crystal & case & theory & remark & surface-normal component of the infrared intensity per cell [km/mol] \\
\hline
hydroxylated (101) face of α-cristobalite SiO$_{2}$ with 4.9 OH nm⁻² present as single silanols & band of the symmetric N-C stretch of CH3 bonded to N (one mode per cell) at the reacting site after the step O-Hf(C5H5)(NMe2)2* → O-HfH(C5H5)(NMe2)* + MeN=CH2 (earlier: HfCp(NMe2)3 binds at O-H and loses NMe2 as HNMe2), 1.6 nm² per periodic cell & DFT (PBEsol) & not checked against measurements; the product may have lower forms & 15 \\